Calculated properties

## gas-phase dissociation InEt(hmds) → In(hmds) + C2H5, hmds: bis(trimethylsilyl)amido
ωB97M-V//ωB97X-D3(BJ) results
remark: not checked against measurements
bond dissociation energy at 0 K: 0.56 eV

## reaction CHF2OCH3(g) → CHF2O(g) + CH3(g), parent molecule: difluoromethyl methyl ether
CCSD(T)//ωB97X-D3(BJ) results
remark: not checked against measurements
bond dissociation energy at 0 K: 3.92 eV

## reaction NbO(OH)(g) → Nb(OH)(g) + O(g)
ωB97M-V//ωB97X-D3(BJ) results
remark: not checked against measurements
bond dissociation energy at 0 K: 7.38 eV

## the gas-phase dissociation ReS → Re + S
PBE0-D3(BJ)//ωB97X-D3(BJ) results
remark: not checked against measurements; a ground state's spin is unsure
bond dissociation energy at 0 K: 4.11 eV

## the gas-phase dissociation WCl5(OH2) → WCl4(OH2) + Cl
PBE0-D3(BJ)//ωB97X-D3(BJ) results
remark: not checked against measurements
bond dissociation energy at 0 K: 2.71 eV

## gas-phase dissociation SiMe2(NH2)2 → SiMe2(NH2) + NH2
B2GP-PLYP-D3(BJ)//ωB97X-D3(BJ) results
remark: not checked against measurements
bond dissociation energy at 0 K: 4.62 eV

## the gas-phase dissociation SeOF4 → SeF4 + O
B2GP-PLYP-D3(BJ)//ωB97X-D3(BJ) results
remark: not checked against measurements
bond dissociation energy at 0 K: 1.77 eV

## the gas-phase dissociation GeCl2(CO) → GeCl2 + CO
B2GP-PLYP-D3(BJ)//ωB97X-D3(BJ) results
remark: not checked against measurements
bond dissociation energy at 0 K: 0.14 eV

## reaction CHBrI2(g) → CHI2(g) + Br(g)
r²SCAN-D4//ωB97X-D3(BJ) results
remark: not checked against measurements
bond dissociation energy at 0 K: 2.33 eV

## reaction TaO2I(g) → TaO2(g) + I(g)
ωB97M-V//ωB97X-D3(BJ) results
remark: not checked against measurements
bond dissociation energy at 0 K: 3.17 eV

## gas-phase dissociation SnH3Et → SnH3 + C2H5
CCSD(T)//ωB97X-D3(BJ) results
remark: not checked against measurements
bond dissociation energy at 0 K: 2.77 eV

## gas-phase dissociation IrCp(SMe2) → IrCp + Me2S
B2GP-PLYP-D3(BJ)//ωB97X-D3(BJ) results
remark: not checked against measurements; a ground state's spin is unsure
bond dissociation energy at 0 K: 2.46 eV